At the HSE06 level, the Y2Co2Ga(100) surface (Cmmm, No. 65) (7.4 Å film) (remark: doubtful) shows a workfunction of 3.4 eV.
According to LDA, neutral Ni on the Co site (NiCo) (next to 5 Co, 3 Ge, 3 Ni and 2 Si) in Co3NiSiGe (Pmn21, No. 31) (24-atom cell) has a DOS near EF (about ±0.4 eV) of 0.975 states/eV per atom, a spin polarisation in the vicinity of the Fermi level of -9.19 %, a M_tot per cell of 2.46 μB and a maximum spin magnetic moment on a single atom of 0.295 μB.
According to r²SCAN, Cu4TiSiSe2Te4 (Cm, No. 8) has a theoretical density of 5.821 g/cc, a ⟨dNN⟩ of 2.453 Å, a lattice constant a of 6.949 Å, a b lattice parameter of 12.64 Å, a c lattice constant of 6.663 Å and a β angle of the conventional unit cell of 103.3 degrees.
At the LDA level, the (001) surface of ScSbO4 (P21/c) (10.5 Å film) shows a calculated direct band gap of 1.980 eV.